ωB97M-V/SMD//B3LYP-D4 with 12 explicit outer waters plus a DLPNO-CCSD(T) correction found without them run on the aqueous equilibrium [VOF3(OH)(H2O)]⁻ + HF ⇌ [VOF4(H2O)]⁻ + H2O (remark: not checked against measurements, and ωB97M-V/SMD's mean absolute error on binding constants is 1.8 log units) finished: log10 of the equilibrium constant at 25 °C = 3.4
ωB97M-V/SMD//B3LYP-D4 with 12 explicit outer waters run on the aqueous equilibrium [SbCl2(OH)2]⁻ + Cl⁻ + H⁺ ⇌ [SbCl3(OH)]⁻ + H2O (remark: not checked against measurements, and ωB97M-V/SMD's mean absolute error on binding constants is 1.8 log units) finished: log10 of the equilibrium constant at 25 °C = 0.9, standard Gibbs energy of reaction at 25 °C = -5.2 kJ/mol
PBE0-D3(BJ)/SMD//B3LYP-D4 with 12 explicit outer waters run on the aqueous equilibrium [WO(O2)(OH)2(H2O)2] + H2O2 ⇌ [WO(O2)2(H2O)2] + 2 H2O, ligand, in any protonation state: peroxide (remark: not checked against measurements, and ωB97M-V/SMD's mean absolute error on binding constants is 1.8 log units) finished: log10 of the equilibrium constant at 25 °C = 5.2
LC-ωPBE-D3(BJ)/SMD//B3LYP-D4 with no outer waters run on formation of [Ta(C2H3O2)2(OH)3] from [Ta(C2H3O2)(OH)4(H2O)] and C2H4O2 in aqueous solution with release of 2 H2O, ligand, in any protonation state: acetate (remark: not checked against measurements, and ωB97M-V/SMD's mean absolute error on binding constants is 8.1 log units) finished: log10 of the equilibrium constant at 25 °C = 0.7
r2SCAN-D4/SMD//B3LYP-D4 with no outer waters run on aqueous equilibrium [Si(C6H4O2)(OH)3]⁻ + C6H6O2 ⇌ [Si(C6H4O2)2(OH)]⁻ + 2 H2O, ligand, in any protonation state: catecholate (remark: not checked against measurements, and ωB97M-V/SMD's mean absolute error on binding constants is 8.1 log units) finished: log10 of the equilibrium constant at 25 °C = 4.2
ωB97M-V/SMD//B3LYP-D4 with no outer waters run on ligand exchange between [NbO(OH)4(H2O)]⁻ and HF yielding [NbOF(OH)3(H2O)]⁻ and H2O in aqueous solution (remark: not checked against measurements, and ωB97M-V/SMD's mean absolute error on binding constants is 8.1 log units) finished: log10 of the equilibrium constant at 25 °C = 11.6, standard Gibbs energy of reaction at 25 °C = -65.9 kJ/mol
PBE0-D3(BJ)/SMD//B3LYP-D4 with no outer waters run on ligand-exchange equilibrium [WOF2(OH)(H2O)2] + HF ⇌ [WOF3(H2O)2] + H2O in water (remark: not checked against measurements, and ωB97M-V/SMD's mean absolute error on binding constants is 8.1 log units) finished: log10 of the equilibrium constant at 25 °C = 6.3
PBE0-D3(BJ)/SMD//B3LYP-D4 with no outer waters run on formation of [NbO(C5H7O2)(OH)2(H2O)] from [NbO(OH)3(H2O)2] and C5H8O2 in aqueous solution with release of 2 H2O, ligand, in any protonation state: acetylacetonate (remark: not checked against measurements, and ωB97M-V/SMD's mean absolute error on binding constants is 8.1 log units) finished: log10 of the equilibrium constant at 25 °C = 8.4
ωB97M-V/SMD//B3LYP-D4 with 12 explicit outer waters plus a DLPNO-CCSD(T) correction found without them run on addition of HF to [HfF(OH)(H2O)5]²⁺ to form [HfF2(H2O)6]²⁺ in aqueous solution (remark: not checked against measurements, and ωB97M-V/SMD's mean absolute error on binding constants is 1.8 log units) finished: log10 of the equilibrium constant at 25 °C = 3.7
ωB97M-V/C-PCM//B3LYP-D4 with no outer waters run on ligand-exchange equilibrium [Ru(OH)4(H2O)2] + NH3 ⇌ [Ru(NH3)(OH)4(H2O)] + H2O in water (remark: not checked against measurements, and ωB97M-V/SMD's mean absolute error on binding constants is 8.1 log units) finished: log10 of the equilibrium constant at 25 °C = 7.4
r2SCAN-D4/SMD//B3LYP-D4 with no outer waters run on formation of [Zr(O2)(OH)2(H2O)2] from [Zr(OH)4(H2O)2] and H2O2 in aqueous solution with release of 2 H2O, ligand, in any protonation state: peroxide (remark: not checked against measurements, and ωB97M-V/SMD's mean absolute error on binding constants is 8.1 log units) finished: log10 of the equilibrium constant at 25 °C = 3.6
DLPNO-CCSD(T)/CBS//B3LYP-D4 plus ωB97M-V/SMD solvation with no outer waters run on reaction of [MoO2F3(OH)]²⁻ with HF in water to give [MoO2F4]²⁻ and H2O (remark: not checked against measurements, and ωB97M-V/SMD's mean absolute error on binding constants is 8.1 log units) finished: log10 of the equilibrium constant at 25 °C = 7.8